Calculations on Rb$_{2}$YNpSe$_{4}$ [P2/m, #10] with r²SCAN+rVV10 yield a depth of the opposite-spin VBM below the overall VBM of 1.64 eV and an energy of the other spin channel's band edge above the conduction band minimum of 0.22 eV. Calculations on Ca$_{2}$FeTeO$_{6}$ [P$\bar{1}$, #2] with r²SCAN+U yield a magnitude of the Fe spin magnetic moment with spin-orbit coupling of 3.40 Bohr magnetons. Calculations on Ba(SeH)I [C2/m, #12] with r²SCAN+rVV10 shifted to the HSE06 gap yield a direct absorption edge (α = 1 μm⁻¹) of 4.52 eV, a theoretical absorption onset energy minus bandgap of 0.23 eV, a direct absorption edge (α = 10 μm⁻¹) of 4.86 eV, a linear absorption coefficient (direct transitions, 589 nm) of 0.00 per μm and an ideal solar cell efficiency for a 0.5 μm thick absorber with direct absorption only of 0.0 %. With r2SCAN, we obtain for Zr$_{3}$Pd$_{4}$Ge$_{4}$ [Immm, #71] an average QTAIM atomic volume of Zr of 14.9 Å³, an average QTAIM atomic volume of Pd of 17.9 Å³ and an average QTAIM atomic volume of Ge of 17.8 Å³.